DFT results

Formula & Case & Method & Remark & Breaking O–O bond length in the transition state [Å] & Transition-state imaginary-mode wavenumber with immobile slab atoms, sign dropped [cm^-1] & net QTAIM charge on the adsorbate in the transition state [e] & ZPVE correction to the forward barrier height [eV] \\
\hline
the reaction O2* → 2 O* on Co/Si-terminated CoSi2(110) & - & rev-vdW-DF2 & it probably has a faster way to split & 1.62 & 328 & -1.75 & -0.03 \\
decomposition of surface-bound O$_{2}$ to 2 surface-bound oxygen atoms on the Rh(111) facet & - & rev-vdW-DF2 & - & 1.65 & 409 & -0.88 & -0.03 \\
the reaction O2* → 2 O* on Ir(111) precovered with 2.9 CH2CHCH2 per nm² & 1.03 nm² cell & rev-vdW-DF2 & - & 1.67 & 358 & -0.97 & -0.03 \\